Calculated properties

According to DD-PBE0 on HSE06 geometries, an Ir dopant on a Zn site (IrZn) in wurtzite ZnO in P63mc (spin-3/2 defect with charge 0 in a roughly C_3v configuration) has a total iridium spin population of 2.28 electrons, a total oxygen spin population of 0.64 electrons and a total zinc spin population of 0.08 electrons.

At the r²SCAN on HSE06 geometries level, an Ir dopant on a Sn site (IrSn) in tetragonal rutile SnO2 (charge +2, spin 1/2, about D2h symmetry) shows a total iridium spin population of 0.52 electrons, a total oxygen spin population of 0.47 electrons and a total tin spin population of 0.00 electrons.